Simulation summary

* GeHf5N8 in Pm: vdW-DF2 (remark: doubtful: it includes the strain energy of another functional's geometry) formation energy -1.5 eV atom⁻¹
* ordered AlP0.5Sb0.5 in R3m, +0.5% biaxial strain in the (0001) plane: MACE-MPA-0 (machine-learned potential) (remark: without LO-TO splitting) top zone-centre optical mode 405 1/cm